{"compound": "Ba2Zn3", "space_group": "Cmce, no. 64", "method": "r2SCAN", "⟨q_Bader⟩(Ba) [e]": 0.99, "⟨q_Bader⟩(Zn) [e]": -0.66}
{"compound": "ordered La3BiTe1.5Se0.5", "space_group": "C2/m, no. 12", "method": "r2SCAN+rVV10", "C11 [GPa]": 137, "C12 [GPa]": 17.6, "C13 [GPa]": 22.3, "C22 [GPa]": 100, "C23 [GPa]": 61.3, "C33 [GPa]": 93.2}
{"compound": "C16H12Cl2HgN4O2", "space_group": "P-1, no. 2", "method": "r2SCAN+rVV10", "C44 [GPa]": 10.4, "C55 [GPa]": 8.1, "C66 [GPa]": 5.6, "C14 [GPa]": 2.9, "C15 [GPa]": -1.7, "C16 [GPa]": 0.2}
{"compound": "Y2Zr3Si4", "space_group": "P21/c", "method": "r2SCAN", "C11 [GPa]": 215, "C12 [GPa]": 73.0, "C13 [GPa]": 66.0, "C22 [GPa]": 214, "C23 [GPa]": 63.7, "C33 [GPa]": 204}
{"compound": "FeIr2Al4", "space_group": "R-3m, no. 166", "method": "r2SCAN", "product of resistivity and electron mean free path along the least favourable axis [×10⁻¹⁶ Ω m²]": 55.9, "current spin polarisation P [%]": 20}
{"compound": "Ta6VFe", "space_group": "I4/mmm, no. 139", "method": "r2SCAN", "C11 [GPa]": 266, "C12 [GPa]": 134, "C13 [GPa]": 152, "C33 [GPa]": 272, "C44 [GPa]": 73.2, "C66 [GPa]": 61.9}
{"compound": "Cd2(SeO3)F2", "space_group": "Pnma", "method": "HSE06", "calculated smallest direct gap [eV]": 5.03, "calculated band gap including spin-orbit coupling [eV]": 5.03}
{"compound": "LaCu2SnN", "space_group": "Cmcm, no. 63", "method": "r2SCAN", "La 5d electron count per atom (filled states)": 1.7, "band center ε_5d − EF of occupied La states [eV]": -2.80, "La 4f electron count per atom (filled states)": 0.2, "band center ε_4f − EF of occupied La states [eV]": -1.90, "Cu 3d electron count per atom (filled states)": 9.6, "band center ε_3d − EF of occupied Cu states [eV]": -3.13}
{"compound": "C12H16O7", "space_group": "P-1", "method": "HSE06", "calculated band gap [eV]": 5.1}
{"compound": "betaII-lithium manganese silicate", "method": "r2SCAN+U", "Pugh ratio (K/G)": 2.03, "vl [km/s]": 7.02, "sound velocity vT (shear mode) [km/s]": 3.83, "Debye velocity [km/s]": 4.27, "Debye temp. [K]": 581, "κL,min [W/m-K]": 1.7}
{"compound": "Ba2Pt6InSi", "space_group": "C2/m, no. 12", "method": "r2SCAN", "In 5p electron count per atom (filled states)": 2.3, "band center ε_5p − EF of occupied In states [eV]": -3.10, "Si 3p electron count per atom (filled states)": 2.9, "band center ε_3p − EF of occupied Si states [eV]": -4.17}
{"compound": "Sr2Ir4Ga3Ge", "space_group": "P-4m2, no. 115", "method": "r2SCAN", "Sr 4d partial density of states at the Fermi level per eV per Sr atom": 0.29, "Ir 5d partial density of states at the Fermi level per eV per Ir atom": 0.45, "Ga 4s partial density of states at the Fermi level per eV per Ga atom": 0.063, "Ga 4p partial density of states at the Fermi level per eV per Ga atom": 0.36, "Ge 4s partial density of states at the Fermi level per eV per Ge atom": 0.048, "Ge 4p partial density of states at the Fermi level per eV per Ge atom": 0.40}
{"compound": "CoNiZnGe", "space_group": "F-43m, no. 216", "method": "r2SCAN", "λ at the reflectance dip [nm]": 720, "R at the reflectance dip [%]": 44}
{"compound": "dihafnium nitride (Hf2N)", "space_group": "P42/mnm, no. 136", "method": "r2SCAN", "free-carrier plasma energy without interband screening [eV]": 4.28, "minimum unscreened ħω_p over polarizations [eV]": 3.34, "lowest plasmon energy [eV]": 18.15, "total solar absorptance of an opaque surface [%]": 49, "T_lum (film thickness 10 nm) [%]": 36, "hyperbolic spectral bandwidth Δ(ħω) [eV]": 0.00}
{"compound": "Ag4Au7Al", "space_group": "P-3m1, no. 164", "method": "r2SCAN", "free-carrier plasma energy without interband screening [eV]": 7.30, "minimum unscreened ħω_p over polarizations [eV]": 6.35, "−Re(ε)/Im(ε) at a wavelength of 633 nm": 2.8, "total solar absorptance of an opaque surface [%]": 20, "T_lum (film thickness 10 nm) [%]": 47, "hyperbolic spectral bandwidth Δ(ħω) [eV]": 0.00}
{"compound": "Mg3Ni20B6", "space_group": "Fm-3m, no. 225", "method": "r2SCAN", "K0 [GPa]": 215}